Simulation summary

Ca₂CuAlO₃S (P4/nmm)
functional: DFT-HSE06
calculated smallest direct band-gap energy E_g,dir: 3.24 eV

TiSiS (P4/nmm)
functional: DFT-r2SCAN
formation energy per atom: -1.1 eV/atom

Hf2Sb2N (P-3m1)
functional: revTPSS
formation energy per atom: -0.9 eV/atom

ordered InAs₀.₂₅P₀.₇₅ (Amm2), Hᵢ
functional: r²SCAN+rVV10, against HSE06's band edges
deepest defect transition level, from the nearer of the VBM and CBM: 0.09 eV
position of the defect's donor level below E_CBM: 0.09 eV
acceptor energy level E_A measured from the top of the valence band: 1.01 eV
formation energy of H_i⁺ at the VBM: 0.97 eV

tricalcium tungstate (011) (P2₁/c)
functional: DFT-r2SCAN
surface energy: 1.2 J m⁻²

Ra2CdO3 (Immm)
functional: r²SCAN+rVV10
net magnetization: 0.0 μ_B/atom

ThSiS₄ (I4₁/a)
functional: DFT-PBEsol
net magnetization: 0.0 μ_B/atom

Sr3PbSe4 (Cmcm)
functional: r²SCAN+rVV10
density: 5.45 g cm⁻³
formation energy with respect to competing phases: 34 meV atom⁻¹
cohesive energy of the solid: 4.39 eV/atom

Ba₃TiO₅ (P4/ncc)
functional: r²SCAN+U
density: 5.55 g cm⁻³
formation energy with respect to competing phases: -11 meV atom⁻¹

Ge₂MoN₄ (Imma)
functional: DFT-r2SCAN
atomic volume: 11 Å³ per atom

K₃Na₃Ge₄O (P6₃mc)
functional: DFT-r2SCAN
density: 2.42 g cm⁻³
formation energy with respect to competing phases: 103 meV atom⁻¹
cohesive energy of the solid: 2.67 eV/atom

ordered Rb₁.₈₇₅Li₀.₁₂₅AgTbCl₆ (Fmm2)
functional: r²SCAN+rVV10
atomic volume: 29 Å³ per atom

ZrTa₄H₂S (P4/nmm)
functional: DFT-r2SCAN
atomic volume: 15 Å³ per atom

NaSrCaNF₂ (P3m1)
functional: DFT-HSE06
calculated E_gap: 2.5 eV

CdInAsS (R3m)
functional: r²SCAN+rVV10
density: 5.20 g cm⁻³
formation energy with respect to competing phases: 20 meV atom⁻¹
cohesive energy of the solid: 3.08 eV/atom

copper sesquioxide (Fdd2)
functional: r²SCAN+U+rVV10
formation energy per atom: -0.5 eV/atom

RbHf₂Zr₂N₅ (R3̄m)
functional: r²SCAN+rVV10
bulk modulus K: 179 GPa

CsRbTe₃ (Cmc2₁)
functional: r²SCAN+rVV10
formation energy per atom: -0.9 eV/atom

iron thiochromite (201̄) (C2/m)
functional: RPBE
C adsorption energy (RPBE): 4.48 eV

CaMgO2 (R-3m)
functional: DFT-r2SCAN
density: 3.50 g cm⁻³
formation energy with respect to competing phases: 96 meV atom⁻¹
cohesive energy of the solid: 5.37 eV/atom

Be2AsBr (Pna21)
functional: DFT-HSE06
calculated E_gap: 3.4 eV

LaGa₂₆As₂₇ (F4̄3m)
functional: r²SCANh
calculated E_gap: 1.4 eV

Sb₂TeSe₂ (R3m), Hᵢ
functional: the study of a defect (r²SCAN+rVV10, against HSE06's band edges)
defect formation enthalpy at mid-gap E_F under the growth conditions most favourable to the defect: 1.34 eV

Ca₂WO₅ (P2₁/c)
functional: DFT-HSE06
calculated smallest direct band-gap energy E_g,dir: 4.37 eV
calculated fundamental gap including spin–orbit effects: 4.31 eV
density: 5.55 g cm⁻³
formation energy with respect to competing phases: 49 meV atom⁻¹

CuGa3P2Se2 (P-4m2)
functional: DFT-HSE06
formation energy per atom: -0.6 eV/atom

strontium calcium orthosilicate (111̄) (P2₁/c)
functional: DFT-r2SCAN
remark: perhaps lowered by a distortion
surface energy: 0.9 J m⁻²

Ba₅YO₆ (C2/m)
functional: r²SCAN+rVV10
shear modulus μ: 43 GPa
elastic modulus: 111 GPa

Li2AlB4 (R-3m)
functional: DFT-r2SCAN
formation energy per atom: -0.2 eV/atom

Ba₃Te₂O₉ (R3̄c), K_Ba
functional: r²SCAN, against HSE06's band edges
acceptor energy level E_A measured from the top of the valence band: 1.09 eV
deepest defect transition level, from the nearer of the VBM and CBM: 1.09 eV

SiB₅CP₅ (P3m1)
functional: r²SCAN+rVV10
density: 3.00 g cm⁻³
formation energy with respect to competing phases: 45 meV atom⁻¹
cohesive energy of the solid: 5.57 eV/atom

YBiO4 (P4/nbm)
functional: DFT-HSE06
formation energy per atom: -2.0 eV/atom

CH₃NH₃TlGe₂Cl₅F (P1)
functional: DFT-HSE06
calculated smallest direct band-gap energy E_g,dir: 3.74 eV